PET-OMat-S (machine-learned potential) gives tetragonal BaTeSe2 (#99) a Voigt–Reuss–Hill shear modulus of 13.23 GPa, a Hill Young's modulus EH of 35.43 GPa, an elastic stiffness coefficient c11 of 76.79 GPa, an elastic stiffness coefficient c12 of 51.74 GPa, an elastic stiffness coefficient c13 of 11.66 GPa and an elastic stiffness coefficient c33 of 50.56 GPa. EAM (force field) predicts that tetragonal FePt6Cu (#123) has a Voigt–Reuss–Hill shear modulus of 76.69 GPa, a Hill Young's modulus EH of 210.1 GPa, an elastic stiffness coefficient c11 of 337.8 GPa, an elastic stiffness coefficient c12 of 234.3 GPa, an elastic stiffness coefficient c13 of 234.1 GPa and an elastic stiffness coefficient c33 of 337.4 GPa. N12 predicts that hexagonal LiBa2CuAs2 (#187) has a Voigt–Reuss–Hill shear modulus of 30.82 GPa, a Hill Young's modulus EH of 75.01 GPa, an elastic stiffness coefficient c11 of 90.09 GPa, an elastic stiffness coefficient c12 of 22.64 GPa and an elastic stiffness coefficient c13 of 26.19 GPa. PET-OMat-S (machine-learned potential) predicts that hR24-WB3 has a Voigt–Reuss–Hill shear modulus of 226.9 GPa, a Hill Young's modulus EH of 543.0 GPa, an elastic stiffness coefficient c11 of 626.8 GPa, an elastic stiffness coefficient c12 of 116.8 GPa, an elastic stiffness coefficient c13 of 185.4 GPa and an elastic stiffness coefficient c33 of 465.2 GPa. PBEsol gives triclinic Li2Ba7Sn2P12O40 (#2) a Voigt–Reuss–Hill shear modulus of 18.29 GPa, a Hill Young's modulus EH of 45.70 GPa, a ν_VRH of 0.249, a polycrystalline longitudinal sound velocity of 3.672 km/s and a polycrystalline transverse sound velocity of 2.122 km/s. SevenNet-l3i5 (machine-learned potential) predicts that Hf4Fe3Pt (Pmmm) has a Voigt–Reuss–Hill shear modulus of 38.31 GPa, a Hill Young's modulus EH of 106.8 GPa, a ν_VRH of 0.394, a polycrystalline longitudinal sound velocity of 4.002 km/s, a polycrystalline transverse sound velocity of 1.671 km/s and a Debye temperature ΘD from the average sound velocity of 222.0 K. MACE-MPA-0 (machine-learned potential) predicts that trigonal SrMg2Sb2O8 (#147) has a Voigt–Reuss–Hill shear modulus of 19.59 GPa, a Hill Young's modulus EH of 53.14 GPa, an elastic stiffness coefficient c11 of 101.8 GPa, an elastic stiffness coefficient c12 of 53.34 GPa, an elastic stiffness coefficient c13 of 41.43 GPa and an elastic stiffness coefficient c33 of 84.64 GPa. PBEsol predicts that monoclinic EuI3O9 (#14) has a Voigt–Reuss–Hill shear modulus of 26.33 GPa, a Hill Young's modulus EH of 65.87 GPa, a largest atomic spin magnetic moment of 6.078 Bohr magnetons, a ν_VRH of 0.251, a polycrystalline longitudinal sound velocity of 3.646 km/s and a polycrystalline transverse sound velocity of 2.103 km/s.